Computed values

| formula | symmetry | functional | band gap calculated with the r2SCANh hybrid functional [eV] |
|---|---|---|---|
| TlScTe2 | R-3m | r²SCANh | 0.65 |